Computed values

formula  space group  theory  remark  E$_{form}$ [eV atom⁻¹]
Sb$_3$AsS$_6$  P2$_1$/m  PET-OMat-S (machine-learned potential)  doubtful: it includes the strain energy of another functional's geometry  -0.17
U$_3$Si$_2$C$_2$  I4/mmm  mBEEF  doubtful  -0.07